When the gas-phase electron-impact dissociative ionization BHF₂ + e⁻ → F⁺ + BHF + 2e⁻ is calculated with r2SCAN-D4//ωB97X-D3(BJ) (remark: not checked against measurements), the thermochemical threshold energy at 0 K is 24.77 eV.